near-interface Si dangling bond with two O and one Si back-bonds at SiO2 on Si(001) (model 2), 0.9 Å into the amorphous SiO2 from interface 1, total charge 0, reaction: Si-H + HCl → Si-Cl + H2 / r²SCAN+rVV10 + transition-state theory with a kT/h prefactor (remark: one path at one site in one model; not checked against measurements) / base-10 logarithm of the zero-point-corrected forward rate in s⁻¹ at 125 °C -4.2 / base-10 logarithm of the zero-point-corrected forward rate in s⁻¹ at 400 °C 3.0 / log10(k_rev/s⁻¹) with zero-point energy correction at 125 °C -4.0 / log10(k_rev/s⁻¹) with zero-point energy correction at 400 °C 3.1
an O vacancy near the interface of Al2O3 on Ge(001), 0.4 Å into the amorphous Al2O3 from interface 1, the upper (001) face of Ge against Al2O3, total charge 0, reaction: among the atoms of the O vacancy + H2, a step that breaks Ge-H, Ge-H and Al-O and forms Ge-H, Ge-H, Ge-O, O-Al, Al-O and Al-H / HISS + transition-state theory with a kT/h prefactor (remark: one path at one site in one model; a more direct path may be much lower; not checked against measurements) / base-10 logarithm of the zero-point-corrected forward rate in s⁻¹ at 125 °C -6.4 / base-10 logarithm of the zero-point-corrected forward rate in s⁻¹ at 400 °C 1.7 / log10(k_rev/s⁻¹) with zero-point energy correction at 125 °C 3.1 / log10(k_rev/s⁻¹) with zero-point energy correction at 400 °C 7.3
near-interface V_O, a-Al2O3 on bixbyite In2O3(001), 0.0 Å into the bixbyite In2O3 from interface 1, total charge +1, reaction: H in the O vacancy → the vacancy + H on a nearby anion / HISS + transition-state theory with a kT/h prefactor (remark: one path at one site in one model; not checked against measurements) / base-10 logarithm of the zero-point-corrected forward rate in s⁻¹ at 125 °C -14.0 / base-10 logarithm of the zero-point-corrected forward rate in s⁻¹ at 400 °C -2.8
unsaturated bond on a Si atom bonded to three C atoms, close to the interface of SiO2 on the polar faces of 4H-SiC, model 2, 0.7 Å into the 4H-SiC from interface 1, the Si face, (0001), of 4H-SiC against SiO2, total charge 0, reaction: Si• + H2 → Si-H + H / r²SCAN + transition-state theory with a kT/h prefactor (remark: one path at one site in one model; the same calculation in HSE06 missed its lab check) / base-10 logarithm of the zero-point-corrected forward rate in s⁻¹ at 125 °C 7.5 / base-10 logarithm of the zero-point-corrected forward rate in s⁻¹ at 400 °C 9.9
an N dangling bond (backed by two Si) near the interface of Si3N4 on the polar faces of Al0.25Ga0.75N, 2.7 Å into the amorphous Si3N4 from interface 1, the metal face, (0001), of Al0.25Ga0.75N against Si3N4, total charge 0, reaction: N• + H2 → N-H + H / RPBE + transition-state theory with a kT/h prefactor (remark: one path at one site in one model; the released atom ends up bonded, not free; not checked against measurements) / base-10 logarithm of the zero-point-corrected forward rate in s⁻¹ at 125 °C 10.8 / base-10 logarithm of the zero-point-corrected forward rate in s⁻¹ at 400 °C 11.9 / log10(k_rev/s⁻¹) with zero-point energy correction at 125 °C -4.8 / log10(k_rev/s⁻¹) with zero-point energy correction at 400 °C 2.7
a Si dangling bond (backed by one Ge, one O and one Si) near the interface of HfO2/SiO2 on Si0.75Ge0.25(001) strained to Si, 0.6 Å into the Si0.75Ge0.25 from interface 1, the upper (001) face of Si0.75Ge0.25 against SiO2, total charge 0, reaction: Si• + H2 → Si-H + H / HISS + transition-state theory with a kT/h prefactor (remark: one path at one site in one model; the released atom ends up bonded, not free; the same calculation in HSE06 missed its lab check) / base-10 logarithm of the zero-point-corrected forward rate in s⁻¹ at 125 °C 1.2 / base-10 logarithm of the zero-point-corrected forward rate in s⁻¹ at 400 °C 6.2 / log10(k_rev/s⁻¹) with zero-point energy correction at 125 °C 2.0 / log10(k_rev/s⁻¹) with zero-point energy correction at 400 °C 6.7
silicon dangling bond backed by one germanium, one oxygen and one silicon atom near the interface of HfO2/SiO2 on Si0.5Ge0.5(001) strained to the silicon lattice, 0.4 Å into the Si0.5Ge0.5 from interface 4, the lower (001) face of Si0.5Ge0.5 against SiO2, total charge 0, reaction: Si-H → bare Si + H in a nearby bond / RPBE + transition-state theory with a kT/h prefactor (remark: one path at one site in one model; the bonds that change differ from those named; the same calculation in HSE06 missed its lab check) / base-10 logarithm of the zero-point-corrected forward rate in s⁻¹ at 125 °C -18.2 / base-10 logarithm of the zero-point-corrected forward rate in s⁻¹ at 400 °C -5.3 / log10(k_rev/s⁻¹) with zero-point energy correction at 125 °C 3.2 / log10(k_rev/s⁻¹) with zero-point energy correction at 400 °C 7.4
O vacancy in the interfacial region of orthorhombic Hf0.5Zr0.5O2(100) on amorphous SiO2, 0.3 Å into the orthorhombic Hf0.5Zr0.5O2 from interface 1, total charge 0, reaction: the O vacancy + H2 → 2 H on its cations / r²SCAN + transition-state theory with a kT/h prefactor (remark: one path at one site in one model; the bonds that change differ from those named; the reactants have a lower arrangement; not checked against measurements) / base-10 logarithm of the zero-point-corrected forward rate in s⁻¹ at 125 °C 2.1 / base-10 logarithm of the zero-point-corrected forward rate in s⁻¹ at 400 °C 6.8
V_O near the interface of SiO2 on Si0.75Ge0.25(001), Si0.75Ge0.25 lattice-matched in plane to Si, 0.1 Å into the amorphous SiO2 from interface 1, total charge 0, reaction: Si-Si + H2O → Si-OH + H-Si / HSE06 + transition-state theory with a kT/h prefactor (remark: one path at one site in one model; not checked against measurements) / base-10 logarithm of the zero-point-corrected forward rate in s⁻¹ at 125 °C -4.5 / base-10 logarithm of the zero-point-corrected forward rate in s⁻¹ at 400 °C 2.8 / log10(k_rev/s⁻¹) with zero-point energy correction at 125 °C -20.4 / log10(k_rev/s⁻¹) with zero-point energy correction at 400 °C -6.6
V_O defect in the interface region of Si4O5N2 on Si(001), 0.3 Å into the amorphous Si4O5N2 from interface 1, total charge 0, reaction: Si-Si + NH3 → Si-NH2 + H-Si / r²SCAN + transition-state theory with a kT/h prefactor (remark: one path at one site in one model; an end point may not be fully relaxed; more than one step, with one saddle converged; not checked against measurements) / base-10 logarithm of the zero-point-corrected forward rate in s⁻¹ at 125 °C -10.5 / base-10 logarithm of the zero-point-corrected forward rate in s⁻¹ at 400 °C -0.7 / log10(k_rev/s⁻¹) with zero-point energy correction at 125 °C -21.0 / log10(k_rev/s⁻¹) with zero-point energy correction at 400 °C -6.9
an O vacancy near the interface of amorphous Al2O3 on amorphous InGaZn4O7, 6.7 Å into the amorphous InGaZn4O7 from interface 2, total charge 0, reaction: the O vacancy + H2 → 2 H on its cations / HSE06 + transition-state theory with a kT/h prefactor (remark: one path at one site in one model; not checked against measurements) / base-10 logarithm of the zero-point-corrected forward rate in s⁻¹ at 125 °C 4.3 / base-10 logarithm of the zero-point-corrected forward rate in s⁻¹ at 400 °C 8.1
a-Al2O3/a-In3GaZn2O8 interface with a nearby oxygen vacancy, 0.6 Å into the amorphous In3GaZn2O8 from interface 2, total charge 0, reaction: the O vacancy + H2 → 2 H on its cations / HSE06 + transition-state theory with a kT/h prefactor (remark: one path at one site in one model; an end point may not be fully relaxed; not checked against measurements) / base-10 logarithm of the zero-point-corrected forward rate in s⁻¹ at 125 °C 6.0 / base-10 logarithm of the zero-point-corrected forward rate in s⁻¹ at 400 °C 9.0